Within rev-vdW-DF2, Ru(cyclo[CCHCHCHCHCH])(chd) adsorbed on Ru(0001) precovered with 7.5 CO per nm² (1.59 nm² cell, chd: 1,3-cyclohexadiene) is found to have a shortest adsorbate-surface Ru-Ru bond length of 2.48 Å, a minimum adsorbate–surface C–Ru distance of 2.16 Å, a longest Ru-C bond length in the adsorbate of 2.20 Å and a longest intra-adsorbate C-C bond length of 1.54 Å.